Computed values

Calculations on a (010) film of LuNi (about 8 Å thick) with DFT-PBEsol yield a density of states within about 0.2 eV of the Fermi energy of 0.723 states/eV per atom.